Calculated properties

[r2SCAN] In9Er7O24 (R-3, rhombohedral): Fröhlich polaron coupling constant αe of conduction-band electrons = 1.27, Eb of the large electron polaron = 89.9 meV, effective mass of the large electron polaron = 0.397 m0, mean longitudinal optical phonon energy ħω_LO = 70 meV, high-frequency dielectric constant ε∞ used in the polaron model = 4.03, total (electronic + ionic) dielectric constant used for polaron modeling = 11.5
[r2SCAN] InTmSrO4 (Pmc21, orthorhombic): Fröhlich polaron coupling constant αe of conduction-band electrons = 1.64, Eb of the large electron polaron = 107.8 meV, effective mass of the large electron polaron = 0.491 m0, mean longitudinal optical phonon energy ħω_LO = 64 meV, high-frequency dielectric constant ε∞ used in the polaron model = 3.98, total (electronic + ionic) dielectric constant used for polaron modeling = 15.1